{"formula": "Pb3SeTe2", "sg": "Cmmm", "case": "at 4 GPa", "xc": "r2SCAN", "longest distance from Pb to its first shell of neighbours [Å]": 3.768, "change in volume [%]": -7.503}
{"formula": "CaLuSeS", "sg": "P4mm", "xc": "HISS", "density of states within about 0.2 eV of the Fermi level [states/eV per atom]": 0.237}
{"formula": "Ba2Au2STeF2", "sg": "P4mm", "xc": "MN15", "theoretical band gap [eV]": 2.82}
{"formula": "Y7Ni2TeSe", "sg": "Imm2", "case": "+1% uniaxial strain along [001]", "xc": "MACE-MPA-0 (machine-learned potential)", "volume [Å³ per atom]": 25.7}